Crystal; Space group; System; Functional; Remark; Result; measured
GeS; R3m; -; PBEsol; "doubtful; without LO-TO splitting"; highest optical phonon frequency at Γ 149 cm^-1; -
WZrSe₄; P2/m; -; PBE+D3(BJ); -; "mass density 7.664 g/cc; mean nearest-neighbour distance 2.587 Å; unit-cell parameter a 6.041 Å; unit-cell edge length b 3.485 Å; lattice parameter c 6.081 Å; cell angle beta (conventional cell) 90.07 deg"; -
Mn₂SeO₄F₂; C2/c; -; PBE+U; -; highest spin magnetic moment among all atomic sites 4.670 μ_B; -
CSi₅; P3m1; -; PET-OMat-S (machine-learned potential); -; bulk modulus B 99 GPa; -
Ga₂O₂Se; I4/mmm; -; PBEsol; doubtful: it includes the strain energy of another functional's geometry; formation energy -0.98 eV per atom; -
VMo₂WSe₈; P6̄m2; (0001) in-plane biaxial strain of +1.5%; rVV10; -; net magnetization 0.07 μB per atom; -
cubic TiBaO₃; -; -; HSE06; -; theoretical E_g 3.19 eV; band gap = 3.41 eV (thermal gap from high-temperature equilibrium conductivity (above 600 C), conductivity minimum vs PO2)
SnSi2Ge3; I-4m2; -; WC; -; volume 23.9 Å3/atom; -
GaB3N2As2; Pmm2; at 6 GPa; GLLB-SC; -; theoretical E_g 0.67 eV; -
Al₄GaBN₆; P3m1; -; WC; -; theoretical minimum vertical band gap 3.637 eV; -
V₂Ti₂HfN₅; R3̄m; -; PET-OMat-S (machine-learned potential); -; volume 9.8 Å3/atom; -
Pb2ZrSnO6; Pmm2; -; mBJ; -; hole conductivity effective mass (directional harmonic mean) 1.058 m0; -